Q: What does PBEsol give for AgInPBr (P2/m) (at 3 GPa)?
A: The volume is 20.8 Å³/atom.